## marcasite-type FeP$_2$
GGA-PBEsol results
remark: without LO-TO splitting
highest Γ-point phonon frequency: 495 cm⁻¹